First-principles data

DD-RSH-CAM gives Pt substituting for Al in AlSb a ZPL of the conduction-band-to-defect transition (initial charge state 0) of 1.10 eV, a relaxation energy for electron capture in charge state 0 of 0.19 eV, a mean phonon energy ħω for electron capture at q = 0 of 24 meV, a lower limit of the Huang-Rhys parameter for electron capture at q = 0 of 8.1, a classical nonradiative multiphonon (NMP) barrier for electron capture in charge state 0 of 1.05 eV and an emission peak energy for radiative electron capture in charge state 0 of 0.90 eV.
r2SCAN+rVV10 with HSE06 band edges gives the Ti interstitial in tetragonal ordered Mg<sub>0.5</sub>Zn<sub>0.5</sub>Se (space group P-4m2) (ordered phase of the alloy) (remark: a lower state may be missing) a zero-phonon energy for hole capture at a centre of charge +1 of 1.70 eV, a relaxation energy E<sub>rel</sub> (hole capture, initial charge +1) of 0.41 eV, an average phonon energy ⟨ħω⟩ for hole trapping at a defect of charge +1 of 24 meV, a lower bound on the HR factor for hole capture at charge +1 of 17.3, a ΔE<sub>b</sub> (classical, nonradiative hole capture, q = +1) of 1.00 eV and a full width at half maximum of the emission band at 300 K for hole capture at charge +1 of 0.36 eV.